First-principles data

TASK gives substitutional titanium on the silicon site in the vicinity of the polar-face 4H-SiC/SiO2 interface (in 4H-SiC, 1.3 Å from C-face SiO2/4H-SiC(000-1) interface 2, site coordinated by 4 C) (remark: one site in one model; includes a wider rearrangement of the stack) a spacing of the (q/q−1) and (q+1/q) charge transition levels, U_eff = ε(q/q−1) − ε(q+1/q), at q = +1 of 1.06 eV. r2SCAN gives substitutional Ga on the As site near the interface of Al2O3 on cation-terminated In0.5Ga0.5As(001) (depth 8.0 Å into In0.5Ga0.5As from interface 1 (top cation-terminated In0.5Ga0.5As(001)/Al2O3 interface), bonded to 2 Ga and 2 In) (remark: one site in one model; the same calculation in HSE06 missed its lab check) a spacing of the (q/q−1) and (q+1/q) charge transition levels, U_eff = ε(q/q−1) − ε(q+1/q), at q = 0 of 0.44 eV and a spacing of the (q/q−1) and (q+1/q) charge transition levels, U_eff = ε(q/q−1) − ε(q+1/q), at q = -1 of 0.37 eV.